Bi4MoSi5O18 [Pm] / HSE06 / calculated smallest valence-to-conduction band separation at the same k-point 3.12 eV / D_calc 5.58 g/cm³ / decomposition energy (negative if stable) 58 meV per atom
CaIn2P2 [P63/mmc] / HSE06 / calculated smallest valence-to-conduction band separation at the same k-point 1.29 eV / D_calc 4.45 g/cm³ / decomposition energy (negative if stable) -56 meV per atom